La2N3OTa in Immm, (100) slab, 9.9-Å-thick slab; PBEsol; EA 2.25 eV
Hf3S3Se5Ti in Pm; r2SCAN+D3(BJ); average spacing between adjacent layers 6.064 Å
CuMoPt2 in P4/mmm, Re dopant on a Mo site, 1 out of 8; r2SCAN; ΔE_sub 0.39 eV
Hf3Zr3C2N4 in P3m1, O substituting for C (next to 6 Zr), 1 in 6; optB88-vdW; density of electronic states g(E) within roughly 0.4 eV on either side of the Fermi level 0.272 states/eV per atom
AlHf8 in I4/mmm, (001) slab, 4.3-Å-thick slab; optB88-vdW; density of electronic states g(E) within roughly 0.2 eV on either side of the Fermi level 0.956 states/eV per atom
Ba4O12RuTa2Zr in R-3m; PBEsol (remark: doubtful); hole effective mass (harmonic mean over directions) 7.268 m_e
MgHfFe4 in F-43m, Ni substituting for Fe, 1 in 16; PBEsol; density of electronic states g(E) within roughly 0.4 eV on either side of the Fermi level 0.860 states/eV per atom; electron spin polarization in an energy window around EF -7.55 %; total spin magnetic moment of the cell 22.86 μB; highest spin moment of any atom 1.670 μB
P3V5 in P63/mcm, neutral missing vanadium atom (8-fold site), cell size N_atoms = 32; r2SCAN (remark: doubtful: the result may have an error that comes from the set-up or the analysis); avg. 1NN radial relaxation around the defect (+ outward, − inward) -0.073 Å
CsKCd2Sb2 in P-3m1, (11-20) surface, 4.8 Å film; PET-MAD-S 1.6 (machine-learned potential); surface energy 0.36 J/m2
Ga2Al2NP3 in Cm; PET-OMAD-S+D3(BJ) (machine-learned potential); GH 51.23 GPa; polycrystalline Young's modulus (Hill) 131.8 GPa; Hill-averaged Poisson ratio 0.287; Vickers hardness predicted by an empirical model 7.736 GPa; isotropic aggregate VP 6.817 km/s; polycrystalline transverse sound velocity 3.729 km/s
Mo3Nb5 in P4/mmm, neutral missing Mo atom (site 2 of 2), cell size N_atoms = 32; r2SCAN; avg. 1NN radial relaxation around the defect (+ outward, − inward) -0.019 Å; maximum displacement of a host atom from its unrelaxed position 0.032 Å
InN7Sc5Y in R3m, Pb dopant on a Sc site (site 2 of 5), 1 out of 15; PBEsol (remark: doubtful); ΔE_sub 7.06 eV
FMnRaSb in P4/nmm, (100) slab, 4.5-Å-thick slab; PBEsol (remark: not the ground state); work function Φ 3.37 eV
AuIn6Bi2 in P2/m, (110) surface, 7.6 Å film; LDA (remark: doubtful: it includes the strain energy of another functional's geometry); surface energy 0.45 J/m2
AgIn3IrPtY3 in P3, Fe dopant on a Pt site, 1 out of 6; r2SCAN; density of electronic states g(E) within roughly 0.4 eV on either side of the Fermi level 0.542 states/eV per atom; electron spin polarization in an energy window around EF -4.13 %; total spin magnetic moment of the cell 2.632 μB; highest spin moment of any atom 2.911 μB
S4SnV in P2/c, 2D sheet, N = 2 layers; HISS (remark: doubtful: this k-mesh is coarse for a metal); EA 5.92 eV